Computed values

Compound, Space group, Method, Result
orthorhombic Pd3PtBi2 intermetallic, No. 71, r2SCAN meta-GGA, nearest-neighbour Pd–Pd distance 2.79 Å; minimum Pd–Pt interatomic distance 2.82 Å; minimum Pd–Bi interatomic distance 2.83 Å
tetragonal CaYAu2 intermetallic, No. 123, r2SCAN meta-GGA, minimum Ca–Au interatomic distance 3.11 Å; minimum Y–Au interatomic distance 3.11 Å
tetragonal MnAu6Al intermetallic, No. 139, r2SCAN meta-GGA, minimum Au–Al interatomic distance 2.72 Å; minimum Mn–Au interatomic distance 2.72 Å; nearest-neighbour Au–Au distance 2.87 Å
CuV2Te2O10, P-1, r2SCAN+U, minimum V–O interatomic distance 1.63 Å; minimum Te–O interatomic distance 1.91 Å; minimum Cu–O interatomic distance 1.93 Å
Fe3Al2Si3, P-1, r2SCAN meta-GGA, minimum Fe–Si interatomic distance 2.20 Å; minimum Fe–Al interatomic distance 2.38 Å
monoclinic ordered Hg0.5Cd0.5S, No. 11, r2SCAN+rVV10, minimum Hg–S interatomic distance 2.45 Å; minimum Cd–S interatomic distance 2.47 Å
triclinic C9H10EuNO12, No. 2, r2SCAN+rVV10, minimum H–O interatomic distance 0.98 Å; minimum H–C interatomic distance 1.09 Å; minimum C–O interatomic distance 1.23 Å; minimum N–C interatomic distance 1.33 Å; nearest-neighbour C–C distance 1.39 Å; minimum Eu–O interatomic distance 2.36 Å
rhombohedral PtAg4 intermetallic, No. 166, r2SCAN meta-GGA, nearest-neighbour Ag–Ag distance 2.85 Å; nearest-neighbour Pt–Pt distance 2.85 Å
tetragonal YPd5Ge (yttrium palladium germanide), No. 123, r2SCAN meta-GGA, minimum Pd–Ge interatomic distance 2.50 Å; minimum Y–Pd interatomic distance 2.86 Å
cubic ScZrRu2 intermetallic, No. 225, r2SCAN meta-GGA, minimum Sc–Ru interatomic distance 2.79 Å; minimum Zr–Ru interatomic distance 2.79 Å
C15H13ClN2OS, P-1, r2SCAN+rVV10, minimum C–Cl interatomic distance 1.74 Å
Ti4Pt2Zn5, P2/m, r2SCAN meta-GGA, nearest-neighbour Zn–Zn distance 2.52 Å; minimum Pt–Zn interatomic distance 2.59 Å; minimum Ti–Pt interatomic distance 2.67 Å